ZnTe (F-43m) with Na on 6.25% of the Zn sites (1.1×10²¹ cm⁻³), periodic array of neutral dopants, at the undoped r2SCAN+rVV10 lattice, no spin-orbit coupling | r2SCAN meta-GGA (remark: not checked against measurements) | number of mobile holes per impurity atom 1
AlAs (F-43m) with C replacing 3.12% of the As atoms (6.8×10²⁰ cm⁻³), periodic array of neutral dopants, at the undoped r2SCAN lattice, no spin-orbit coupling | TASK on r2SCAN geometries (remark: not checked against measurements) | number of mobile holes per impurity atom 1
Ge (Fd-3m) doped with 1.56 at.% substitutional V (6.8×10²⁰ cm⁻³), periodic array of neutral dopants, at the undoped r2SCAN lattice, no spin-orbit coupling, conduction band edge taken at L | LAK on r2SCAN geometries (remark: not checked against measurements) | number of mobile holes per impurity atom 1
ZnSe (F-43m) with N on 3.12% of the Se sites (6.9×10²⁰ cm⁻³), periodic array of neutral dopants, at the undoped r2SCAN lattice, no spin-orbit coupling | HSE06 on r2SCAN geometries (remark: not checked against measurements) | number of mobile holes per impurity atom 1 | calculated forbidden energy gap of the dopant-free host 2.381 eV